Si: the Si(001) surface with 1 Al and 2 O added, structure ab45d7; PBEsol; energy from the start 0.28 eV